DFT results

Crystal	Space group	System	Theory	Remark	ΔE$_{sub}$ [eV]
rhombohedral OZr$_{3}$	R-3c, no. 167	Bi atom occupying a Zr lattice site, 1 out of 24	DFT-HSE06	doubtful: it includes the strain energy of another functional's geometry	1.36